Simulation summary

orthorhombic InAl2NP2 in Imm2; PBEsol; bulk elastic modulus: 100 GPa
TiCoSn in Pnma; SevenNet-l3i5 (machine-learned potential); bulk elastic modulus: 124 GPa
orthorhombic WReSSe3 in Pmn21; rVV10; bulk elastic modulus: 52 GPa
Fe6MnCo2 in R-3; r2SCAN; bulk elastic modulus: 162 GPa